First-principles data

Crystal; Symmetry; Theory; Result
EuCoSiN; P4/nmm; DFT (r2SCAN); "mean Eu Bader volume 16.9 Å^3; mean Co Bader volume 14.2 Å^3; mean Si Bader volume 10.4 Å^3; mean N Bader volume 15.8 Å^3"
Sc8FeGa3; P63mc; DFT (r2SCAN); "mean Sc Bader volume 13.4 Å^3; mean Fe Bader volume 32.4 Å^3; mean Ga Bader volume 34.1 Å^3"
Cu2CdGeSe2S2; C2; DFT (r2SCAN); "mean Cu Bader volume 14.6 Å^3; mean Cd Bader volume 20.5 Å^3; mean Ge Bader volume 15.1 Å^3; mean Se Bader volume 28.4 Å^3; mean S Bader volume 24.7 Å^3"
C11H14N2OS; P-1; r²SCAN+rVV10; "mean C Bader volume 9.3 Å^3; mean H Bader volume 6.0 Å^3; mean O Bader volume 18.2 Å^3; mean N Bader volume 13.5 Å^3; mean S Bader volume 30.3 Å^3"
AcTl2O; P4/nmm; r²SCAN+rVV10; "mean Ac Bader volume 24.6 Å^3; mean Tl Bader volume 32.1 Å^3; mean O Bader volume 14.8 Å^3"
NbCoCuGa; F-43m; DFT (r2SCAN); "mean Nb Bader volume 13.6 Å^3; mean Co Bader volume 13.7 Å^3; mean Cu Bader volume 12.4 Å^3; mean Ga Bader volume 13.6 Å^3"
Sc6RhO12; R-3; DFT (r2SCAN); "mean Sc Bader volume 8.4 Å^3; mean Rh Bader volume 9.7 Å^3; mean O Bader volume 12.8 Å^3"
Rb3Ce2HfSe6; C2/m; r²SCAN+rVV10; "mean Rb Bader volume 28.2 Å^3; mean Ce Bader volume 21.9 Å^3; mean Hf Bader volume 14.5 Å^3; mean Se Bader volume 37.2 Å^3"
LaMgSi; Pnma; DFT (r2SCAN); "mean La Bader volume 25.4 Å^3; mean Mg Bader volume 8.3 Å^3; mean Si Bader volume 39.5 Å^3"
C22H40N14S4; P-1; r²SCAN+rVV10; "mean C Bader volume 8.8 Å^3; mean H Bader volume 5.1 Å^3; mean N Bader volume 16.3 Å^3; mean S Bader volume 31.2 Å^3"
Nb12IrPt3; Pmmm; DFT (r2SCAN); "mean Nb Bader volume 15.1 Å^3; mean Ir Bader volume 23.7 Å^3; mean Pt Bader volume 23.4 Å^3"
Sc2TiNi4Si4; Immm; DFT (r2SCAN); "mean Sc Bader volume 9.9 Å^3; mean Ti Bader volume 11.1 Å^3; mean Ni Bader volume 13.4 Å^3; mean Si Bader volume 16.4 Å^3"